| crystal | symmetry | case | theory | remark | result | observed |
|---|---|---|---|---|---|---|
| SnSi3Ge4 | P1 | - | PBE0 | - | theoretical largest spacing between adjacent energy levels near the Fermi level 1.434 eV; theoretical occupied-unoccupied gap 1.434 eV | - |
| L10 PdAu | - | - | EAM (force field) | - | volume per atom 15.8 Å3/atom | - |
| hexagonal S2 Se2 Ta1 W1 | No. 187 | substitutional In impurity at the Ta site, on 1 of 4 sublattice sites | PBE+D3(BJ) | - | energy of substitution 3.95 eV | - |
| (0 0 1)-oriented face-centered cubic Pd surface | - | film 7.8 angstroms in thickness | PBE+SOC | - | theoretical band gap 0.00 eV | bulk Pd (Fm-3m): band gap = 0 eV (a metal, no gap) |
| Mo1 S2 | - | substitutional P impurity at the S site in a sheet, 7.14% P doping | GGA-PBEsol | - | ionization potential 5.92 eV | - |
| monoclinic Al4 As1 Ga2 P2 Sb3 | No. 6 | - | GGA-PBEsol | - | average electron effective mass 0.11 m_e | - |
| orthorhombic Cd4 S3 Te1 | No. 25 | - | HSE06@PBE | - | theoretical band gap 1.07 eV | - |
| AuIn2Sn2 | C2/m | (001) surface, 6.4 Å film | revPBE | doubtful: it includes the strain energy of another functional's geometry | surface formation energy 0.21 J m-2 | - |
| rock-salt PbSe | No. 225 | substitutional I impurity at the Se site, on 1 of 16 sublattice sites | r²SCAN | - | a-axis lattice constant 6.219 Å; average bond length at the dopant site (6 nearest neighbors) 3.295 Å; change in cell volume per atom 1.832 % | - |
| MoN | P63/mmc | (10-10) surface, 7.4 Å film | GGA-PBE | - | surface formation energy 2.01 J m-2 | - |
| SnSi4Ge5 | I-4 | Al substituting for Si, 1 in 12 | SCAN | - | theoretical largest spacing between adjacent energy levels near the Fermi level 0.655 eV; theoretical occupied-unoccupied gap 0.000 eV | - |
| (1 0 0)-oriented orthorhombic Al4 Ga1 Sb5 surface | No. 44 | film 4.4 angstroms in thickness | MACE-MPA-0 (machine-learned potential) | - | surface formation energy 0.45 J m-2 | - |
| Na4SiGeO6 | Cm | - | MACE-MPA-0 (machine-learned potential) | - | B_0 58 GPa | - |
| tetragonal As2 Nb1 O10 Ta1 | No. 99 | - | GGA-PBE | - | volume per atom 13.4 Å3/atom | - |
| CoAlO3 | R-3 | (0001) surface, 8.6 Å film | PET-OMat-S (machine-learned potential) | - | surface formation energy 1.49 J m-2 | - |
| tetragonal Bi1 La1 O1 S2 | No. 129 | 2D sheet, 1-layer slab | PBE+D3(BJ) | - | ionization potential 5.16 eV | - |